Zr3TiVGe3 (P-31m), Sb substituting for Ge, 1 in 12 by DFT-HSE06 → density of states N(E) averaged over approximately E_F ± 0.4 eV 0.382 states/eV per atom
Ni12Co3Fe (P4/mmm), Mn-for-Co substitution (MnCo) (site 1 of 2), dopant: Mn, 8.33% by DFT-PBEsol → density of states N(E) averaged over approximately E_F ± 0.4 eV 1.242 states/eV per atom, spin polarization around the Fermi energy -69.11 %, net μ_spin per cell 64.51 Bohr magnetons, maximum local spin moment 3.177 Bohr magnetons
VMo3S4Te4 (Imm2), neutral vacant S site (Va_S) (next to 3 Mo), 24-atom supercell by DFT-HSE06 → density of states N(E) averaged over approximately E_F ± 0.4 eV 0.312 states/eV per atom
Pt4TiS3Se7 (P3m1), neutral vacant Se site (VSe) (site 1 of 7), 45-atom supercell by DFT-r2SCAN (remark: doubtful: the average over energy may be far from the value at the Fermi level itself, and can even change the other way) → density of states N(E) averaged over approximately E_F ± 0.4 eV 0.247 states/eV per atom
NiPdMg2 (P4/mmm), Cd-for-Mg substitution (CdMg), 1/16 substitution by DFT-HSE06 → density of states N(E) averaged over approximately E_F ± 0.4 eV 0.271 states/eV per atom
BiSc4As2 (P21/m) by r2SCAN+D3(BJ) → density of states N(E) averaged over approximately E_F ± 0.4 eV 0.573 states/eV per atom
NiAs-type titanium monoselenide (P63/mmc), Te-for-Se substitution (TeSe), 1/18 substitution by GFN1-xTB (tight binding) → density of states N(E) averaged over approximately E_F ± 0.4 eV 3.817 states/eV per atom
α-tin (Fd-3m), substitutional Nb (NbSn), dopant: Nb, 12.5% by vdW-DF3-opt1 → density of states N(E) averaged over approximately E_F ± 0.4 eV 0.592 states/eV per atom
NbTa2N3 (P63/mmc), neutral B interstitial (B_i), 48-atom supercell by DFT-PBEsol → density of states N(E) averaged over approximately E_F ± 0.4 eV 0.301 states/eV per atom
NbNaCs2OF5 (I4mm), neutral Na interstitial (Na_i), 30-atom supercell by DFT-PBEsol (remark: doubtful: the average over energy may be far from the value at the Fermi level itself, and can even change the other way) → density of states N(E) averaged over approximately E_F ± 0.4 eV 0.274 states/eV per atom
AlTi2Sr3O9 (P-3m1), neutral vacant O site (VO) (next to 1 Al and 1 Ti), 45-atom supercell by DFT-HSE06 → density of states N(E) averaged over approximately E_F ± 0.4 eV 0.204 states/eV per atom
Pt2KCsO4 (Pm), Ba-for-Cs substitution (BaCs), 1/4 substitution by DFT-r2SCAN → density of states N(E) averaged over approximately E_F ± 0.4 eV 0.503 states/eV per atom
FeV11 (C2/m), neutral vacant vanadium site (Va_V) (site 1 of 5), 24-atom supercell by DFT-r2SCAN → density of states N(E) averaged over approximately E_F ± 0.4 eV 1.294 states/eV per atom
Ga2Pt2Ba (I4/mmm) by SG4 → density of states N(E) averaged over approximately E_F ± 0.4 eV 0.545 states/eV per atom
Ti2CF2, neutral vacant C site (VC) in a sheet, 45-atom supercell by DFT-PBEsol → density of states N(E) averaged over approximately E_F ± 0.4 eV 0.407 states/eV per atom
SnRu6Hf5 (Immm) by r2SCAN+rVV10 → density of states N(E) averaged over approximately E_F ± 0.4 eV 0.147 states/eV per atom
GaRhLa (P4/nmm), neutral Rh-on-La antisite defect (RhLa), 24-atom supercell by DFT-r2SCAN → density of states N(E) averaged over approximately E_F ± 0.4 eV 0.635 states/eV per atom
A15 PdV3 (Pm-3n), Ni-for-vanadium substitution (Ni_V), 1/24 substitution by DFT-r2SCAN → density of states N(E) averaged over approximately E_F ± 0.4 eV 1.204 states/eV per atom
Al6CuTa (P4/mmm), neutral vacant Al site (VAl) (next to 8 Al and 4 Cu), 32-atom supercell by DFT-PBEsol → density of states N(E) averaged over approximately E_F ± 0.4 eV 0.482 states/eV per atom
AlAu3Pd4 (I4/mmm), neutral vacant Pd site (VPd), 32-atom supercell by HISS → density of states N(E) averaged over approximately E_F ± 0.4 eV 0.196 states/eV per atom
Al2V5C3 (R-3m), neutral vacant vanadium site (Va_V) (site 3 of 3), 40-atom supercell by HISS → density of states N(E) averaged over approximately E_F ± 0.4 eV 0.323 states/eV per atom
IrLa3O7 (Cmcm) by PBEsol+SOC (remark: doubtful) → density of states N(E) averaged over approximately E_F ± 0.4 eV 0.415 states/eV per atom, maximum local spin moment 0.543 Bohr magnetons, largest absolute orbital contribution to an atom's magnetic moment 0.177 Bohr magnetons
Ga3InAu4La2 (P-4m2), neutral La interstitial (La_i), 30-atom supercell by DFT-PBEsol → density of states N(E) averaged over approximately E_F ± 0.4 eV 0.472 states/eV per atom
AlPt2CaGe (P4/nmm), Pb-for-Al substitution (PbAl), dopant: Pb, 25% by rev-vdW-DF2 → density of states N(E) averaged over approximately E_F ± 0.4 eV 0.530 states/eV per atom